Simulation summary

According to PBE+D3, a free-standing 2D crystal of AlBN2 (remark: doubtful: the cell and its end members may not have kept one structure) has an enthalpy of mixing from the two-dimensional end members BN and AlN of the same structure type of 283.8 meV/atom.